When an H atom (of a hydroxyl; nearest O at 0.974 and 2.08 Å; its O has Ga at 1.91 Å (which has 4 O), In at 2.21 Å (6 O)) at interstitial H (charge -1; as a hydroxyl; nearest metals Ga at 2.5 Å, Ga at 2.7 Å, In at 2.7 Å, Zn at 2.7 Å and Ga at 2.8 Å) in glassy InGaZnO4 is calculated with HSE06 on r2SCAN geometries (remark: such values missed their lab check, which had only other elements; a learned potential made the glass; it may ionize in a larger cell; metals trap two of the electrons, and in HSE06 such forms are almost never as stable as charge +1; includes a lasting rearrangement of the glass), the quadrupole coupling C_Q of ²H is 0.267 MHz and the field-gradient asymmetry η is 0.08.